When BaCaAuP in F-43m is calculated with PBEsol on HSE06 bands+SOC, the directionally averaged electron mobility at 300 K is 363.2 cm²/Vs and the hole mobility at 300 K averaged over x, y and z is 126.5 cm²/Vs.
We ran SCAN+rVV10 on monoclinic AgGaSSe in C2/m (remark: doubtful: it includes the strain energy of another functional's geometry) and found that its formation enthalpy is -0.19 eV atom⁻¹.
When tetragonal HfV₃P₂ in I4mm is calculated with HISS, the V/N is 13.7 Å³/atom.
When triclinic AuBiW₂O₈ in P-1 is calculated with HSEsol (remark: without LO-TO splitting), the highest-frequency Γ mode without LO–TO splitting is 948 1/cm.
We ran DFT (PBEsol) on hexagonal HfAuGa in P-6m2 (remark: doubtful: the cell's symmetry or starting geometry may have kept it from a lower structure) and found that its V/N is 17.5 Å³/atom.
We ran r2SCAN meta-GGA on rhombohedral Rb₃ScBr₆ in R-3 and found that its theoretical min. direct gap is 3.904 eV.
We ran SCAN on trigonal MgHgZnSe₃ in P3m1 and found that its formation enthalpy is -0.79 eV atom⁻¹.
We ran r2SCAN meta-GGA on tetragonal Sr₃PbS₄ in P4/mmm and found that its formation enthalpy is -2.04 eV atom⁻¹.
When Tl2PdCl3Br in Amm2 is calculated with WC, the m_e* is 0.84 mₑ.
When rhombohedral ordered Mg₀.₅Cd₀.₅S in R-3m is calculated with MGGAC, the theoretical min. direct gap is 2.309 eV.
We ran PET-OMat-S (machine-learned potential) on rhombohedral Be₃Zn₂Se₂Te₃ in R3m and found that its G_Hill is 31.82 GPa, its polycrystalline Young's modulus (Hill) is 79.95 GPa, its elastic constant C11 is 99.55 GPa, its elastic constant C12 is 32.41 GPa, its elastic constant C13 is 28.03 GPa and its elastic constant C33 is 116.7 GPa.
We ran WC on SiGe5 in Imm2 and found that its formation enthalpy is 0.01 eV atom⁻¹.
When tetragonal BaScSiF in P4/nmm is calculated with DFT (PBEsol), the m_e* is 2.32 mₑ.
We ran HSE06 hybrid DFT on monoclinic HgIn₂Se₂Te₂ in C2 and found that its V/N is 33.0 Å³/atom.
When tetragonal PbGe₇ in P-4m2 is calculated with HSE06 hybrid DFT, the elastic constant C33 is 107.3 GPa, the elastic constant C44 is 53.60 GPa, the Poisson's ratio (Voigt–Reuss–Hill average) is 0.211, the isotropic aggregate V_P is 4.520 km/s, the v_t (polycrystal) is 2.735 km/s and the θ_D from the mean sound velocity is 308.0 K.
When rhombohedral Sr₂RuGa in R3m is calculated with GAM (remark: doubtful), the ⟨v_F⟩ is 3.088 10⁵ m/s.
We ran SevenNet-l3i5 (machine-learned potential) on rhombohedral BaSr₂Y₄O₉ in R3 and found that its θ_D from the mean sound velocity is 399.8 K.
We ran r2SCAN meta-GGA on AlB2N3 in Imm2 (at 4 GPa) and found that its V/N is 7.2 Å³/atom.
When Ca2AgIn in P4/mmm is calculated with HSE06 hybrid DFT (remark: doubtful), the ⟨v_F⟩ is 4.778 10⁵ m/s.
We ran PET-MAD-S 1.6 (machine-learned potential) on tetragonal Y₃Sc₂InN₆ in P4/mmm and found that its V/N is 13.4 Å³/atom.
We ran HSE06 hybrid DFT on tetragonal CaVPt₂Sn in I-4m2 and found that its bulk modulus is 124 GPa.
We ran r2SCAN meta-GGA on rhombohedral CsSbBr₆ in R-3 (with the lattice vectors of CsSbCl₆) and found that its lowest ω_opt(Γ) (< 0 if imaginary) is 53.71 1/cm.
We ran r2SCAN meta-GGA on aluminum nitride ([0001], [1-100] shear strain component = +0.75%) and found that its theoretical min. direct gap is 4.933 eV. Experiment gives unstrained AlN (2H, P63mc) a band gap of 6.2 eV (300 K).
When trigonal Ca₂YS₃ in P-3m1 (uniaxial strain ε = -1.5% along [0001]) is calculated with r2SCAN meta-GGA, the lowest ω_opt(Γ) (< 0 if imaginary) is 122.6 1/cm.